Calculated properties

When substitutional Mo on the Sb site in Ba3MnSb2O9 (No. 164) (site fraction 1/4) is calculated with SCAN+rVV10 (remark: doubtful: it includes the strain energy of another functional's geometry), the substitutional energy is -1.9 eV.

When Pd3Cu (No. 194) is calculated with MACE-MPA-0 (machine-learned potential) (remark: without LO-TO splitting), the highest Γ-point phonon frequency is 212 cm⁻¹.